With r²SCAN with half a core hole, we obtain for an O atom (neighbours In at 2.02 Å (which has 5 O), In at 2.05 Å (5 O), In at 2.17 Å (5 O); 2.24 Å from the defect) at an O vacancy (charge +2; the missing O was bonded to 3 In; nearest metals In at 2.3 Å, In at 2.6 Å, In at 2.7 Å, Ga at 2.8 Å and Ga at 3.1 Å) in a-InGaZnO4 obtained at a quenching rate of 3 K ps⁻¹ (spectral broadening 1 eV, measured ZnO peak used as the energy calibration standard) (remark: not checked against measurements; a learned potential made the glass) a peak cross-section of the O K-edge absorption (1st of 3 peaks) of 0.87 Mb, a peak cross-section of the O K-edge absorption (2nd of 3 peaks) of 0.88 Mb and a peak cross-section of the O K-edge absorption (3rd of 3 peaks) of 0.87 Mb. Calculations on an O atom (neighbours Ga at 1.84 Å (which has 4 O), Zn at 1.95 Å (5 O), Zn at 2.04 Å (4 O), In at 2.15 Å (6 O)) in amorphous In-Ga-Zn oxide (In:Ga:Zn = 3:1:2) (defect-free, quenched sample 2, rearranged to a lower form, 1 eV broadening, energy scale calibrated to ZnO's measured peak) with r²SCAN with a full core hole (remark: not checked against measurements; a learned potential made the glass) yield a peak cross-section of the O K-edge absorption (1st of 3 peaks) of 1.23 Mb, a peak cross-section of the O K-edge absorption (2nd of 3 peaks) of 0.77 Mb and a peak cross-section of the O K-edge absorption (3rd of 3 peaks) of 0.49 Mb.